1. niobium sulfide (NbS2) (Cmcm): r2SCAN+rVV10 largest sphere-integrated spin magnetisation 0.43 Bohr magnetons